Calculated properties

Calculations on an O atom (bonded to 2 Ga and 1 Zn; 3.87 Å from the defect) at an O vacancy (charge 0; the missing O was bonded to 2 In and 1 Zn; nearest metals Zn at 1.7 Å, In at 1.8 Å, In at 2.3 Å, Ga at 3.2 Å and Ga at 3.2 Å) in a-InGaZnO4 model prepared by cooling at 270 K/ps with r²SCAN (remark: not checked against measurements; a learned potential made the glass; with the core hole its sign may differ) yield an initial-state ΔBE(O 1s) vs. the O mean in the defect-free film of 0.31 eV and an initial-state O 1s core-level shift (CLS) from the same atom's binding energy in the pristine structure of -0.07 eV.